Calculated properties

HfWTe8 [P422] by r2SCAN meta-GGA => near-Fermi-level density of states (DOS, window half-width ≈ 0.2 eV) 0.289 states/eV per atom
CoPt3SiGe3 [Pm] by DFT (PBEsol) => near-Fermi-level density of states (DOS, window half-width ≈ 0.2 eV) 0.313 states/eV per atom
Pd₂CoNiSn₂Si₂ [Pm, No. 6], in the Pd₂CoNiGe₂Si₂ lattice by revPBE => near-Fermi-level density of states (DOS, window half-width ≈ 0.2 eV) 0.237 states/eV per atom
PtNi₃GeSi₃ [Pm, No. 6], (001) biaxial strain, ε = -0.8% by DFT (PBE) => near-Fermi-level density of states (DOS, window half-width ≈ 0.2 eV) 0.342 states/eV per atom, E(ε) − E(0) 1.452 meV atom⁻¹, direction-averaged in-plane stress σip (positive for tension) -2.050 GPa